First-principles data

Formula  Symmetry  Functional  Interband ε2 averaged over 800–2500 nm
AuCa2NNi  No. 123  r2SCAN  17
PdPtCu2  R3m  r2SCAN  33
CoCrHf  No. 74  r2SCAN  42
AlBBa2Pd6  No. 166  r2SCAN  23